Computed values

- Pca2_1 ZrO2 (100) slab in vacuum (6 cation layers), polar axis c, 1×2 cell, bare, doped with 1 Ti for Zr per 51 Å² cell, dopants in the second cation layer: LDA on r2SCAN+rVV10 geometries (remark: the same calculation in r2SCAN+rVV10 missed its lab check; the doped film is only metastable; includes the doped film's leaving its phase with the dopants in the middle) energy of Ti segregation from the film's central layers (negative if exothermic) 0.469 eV per Ti
- m-Hf0.5Zr0.5O2 (-111) slab in vacuum (P21/c, 6 cation layers), Hf and Zr in alternate planes, bare, doped with 1 Ti for Hf per 44 Å² cell, dopants in the outermost cation layer: one-shot HSE06 on r2SCAN+rVV10 orbitals and geometries (remark: the same calculation in r2SCAN+rVV10 missed its lab check) energy of Ti segregation from the film's central layers (negative if exothermic) -0.290 eV per Ti
- a free-standing (001) film of 6 cation layers cut from polar orthorhombic (Pca21) HfO2, polar axis c, 1×2 cell, with 2 × (OH⁻ added on the positive face and H⁺ added on the negative face), doped with 1 Ti for Hf per 52 Å² cell, dopants in the outermost cation layer at the polarization's negative face: one-shot HSE06 on r2SCAN+rVV10 orbitals and geometries (remark: the same calculation in r2SCAN+rVV10 missed its lab check) energy of Ti segregation from the film's central layers (negative if exothermic) -0.696 eV per Ti